Compound & Symmetry & System & Method & Remark & Result \\
\hline
monoclinic hafnium dioxide & P2$_1$/c & pair made of substitutional Sn on the Hf site and the O vacancy (SnHf–VO), charge +2, on the O site with 3 Hf at 2.04 to 2.14 Å, atom: O with 3 Hf at 2.08 to 2.41 Å and 1 Sn at 2.13 Å, 2.1 Å from the defect & r2SCAN & - & net Bader charge on O in the ground state -1.34 e; change in O Bader charge relative to the perfect crystal 0.01 e \\
Mg-doped polar orthorhombic (Pca2_1) Hf$_{0.5}$Zr$_{0.5}$O$_2$ with Mg on 3.12% of cation sites, compensating vacancies on 1.56% and uncompensated vacancies on 3.12% of the O sites & - & stress-free, one quasi-random Zr16Hf15MgO61 cell, single domain, axis 1 the long one and 3 along the polarization as counted from fluorite & r2SCAN & not checked against measurements & piezoelectric strain constant d$_{33}$ -2.0 pm/V; piezoelectric strain constant d$_{31}$ -1.9 pm/V; piezoelectric strain constant d$_{32}$ -1.9 pm/V; piezoelectric strain constant d$_{15}$ -0.5 pm/V; piezoelectric strain constant d$_{24}$ 12.1 pm/V; effective piezoelectric coefficient d33,f of a clamped film along c -3.07 pm/V \\
gaseous Ti(MeCp)I3 & - & - & PBE0-D3(BJ) & - & total dipole moment 4.58 D; HOMO eigenvalue -6.99 eV; computed HOMO–LUMO gap 3.92 eV; zero-point correction 303.5 kJ mol⁻¹; S° at T = 298 K 491 J/(mol K); strongest IR band position (harmonic) 851 cm-1 \\
gas-phase reaction Al(OMe)3 → AlH(OMe)2 + HCHO & - & - & r2SCAN-D4//PBE0-D3(BJ) & not checked against measurements & molar enthalpy of reaction, Δ_rH_m, at 298 K 216.5 kJ mol⁻¹ \\
amorphous In-Ga-Zn oxide (In:Ga:Zn = 2:1:1) & - & O atom (neighbours Ga at 1.88 Å (which has 4 O), In at 2.11 Å (6 O), In at 2.12 Å (6 O); 2.48 Å from the defect) at an O vacancy (charge +1; the missing O was bonded to 1 In, 2 Ga and 1 Zn; nearest metals Ga at 1.8 Å, Ga at 1.9 Å, In at 2.2 Å, Zn at 2.2 Å and In at 3.7 Å) & HSE06 on r2SCAN geometries & a learned potential made the glass; this form is never the stable one in HSE06 & local s spin magnetization inside the PAW sphere 0.008 electrons; α minus β p-electron population in the atom's PAW sphere 0.058 electrons \\
the reaction CCCHO* + O* → CCCO* + OH* on Ru(10-15) & - & - & optB88-vdW//rev-vdW-DF2 & not checked against measurements & energy change of the surface reaction, each species adsorbed on its own 0.28 eV \\
BAs & F-43m & slip by 1/6[11-2] on (111), in the glide set, under 3% compressive strain along the plane's normal, counting the work against that constant stress & r2SCAN & - & magnitude of the slip vector 1.953 Å \\
amorphous SiO$_2$ with 4.1 OH per 100 Å² of surface & - & tricarbonyl(2,3-dimethylbutadiene)ruthenium adsorbed on a full inhibitor layer of (dimethylamino)trimethylsilane (bound by SiMe3(NMe2) + H* → SiC3H9* + C2H7N; 2.8 per nm²), 1.45 nm² cell, gas at 10 Pa & transition-state theory on HSE06-D3(BJ)//r2SCAN+rVV10 & not checked against measurements; one patch of a glass that a learned potential made; the slab has a lower form; with estimated vibrations & log10 of the equilibrium fractional coverage of the molecular (non-dissociated) precursor state at 250 °C, ignoring its reactions -9.5 \\
RuCl(CO)$_2$* → RuCl(CO)* + CO* step on ruthenium/silicon-terminated CsCl-type RuSi(110) & - & - & RPBE//rev-vdW-DF2 & this method puts whole depositions too far uphill & energy change of the surface reaction, each species adsorbed on its own -0.12 eV \\
gas-phase reaction MoO2I2 + H2 → MoO2HI + HI & - & - & CCSD(T)//PBE0-D3(BJ) & not checked against measurements & molar enthalpy of reaction, Δ_rH_m, at 298 K 128.3 kJ mol⁻¹ \\
pristine Si$_{0.5}$Ge$_{0.5}$(100) with buckled dimers in a p(2×2) arrangement & - & N atom (in C2H6N; bonded to 2 C, and to Si of the surface) of reacted SiMe2(NMe2)2 (split into C4H12NSi (on Ge and Si) and C2H6N (on Si)), coverage 0.82 per nm² & HSE06 ΔSCF on r2SCAN+rVV10 geometries & not checked against measurements; one random arrangement of the alloy; other products may be lower & ΔBE(N 1s) relative to N bonded to 2 C and 1 Si in Me2Si(NMe2)2(g) -0.52 eV \\
the aqueous cleavage of the Si-Ge bond of Si(GeH3)F2-GeH3 (a cluster model of SiGe) by HF2⁻ & - & 3 further explicit waters, etchant at 1 mol/L, an alternative to the lowest path found, associative path & LC-ωPBE-D3(BJ)/SMD//B3LYP-D4 & this method missed its lab check; ωB97M-V's barriers for Ge and SiGe are far above those from measured etch rates & Gibbs free energy barrier at 25 °C (largest rise from the reactants or any preceding minimum) 62.6 kJ mol⁻¹ \\